First-principles data

dielectric-dependent r2SCAN hybrid on r2SCAN geometries run on GaP (gallium phosphide) (space group F4̄3m, no. 216), full screw dislocation, Burgers vector 1/2⟨110⟩, line along ⟨110⟩, lowest core structure found, dipole array with cores 19 Å apart (remark: the same calculation in HSE06 missed its lab check) finished: energy of the highest occupied state above the bulk valence band maximum, for a bulk band gap of 2.35 eV = 0.14 eV